Computed values

VMnRuIr (space group F-43m); DFT-r2SCAN; Ir 5d orbital occupancy per atom 8.0; Ir 5d-band center vs. EF (occupied states) -3.88 eV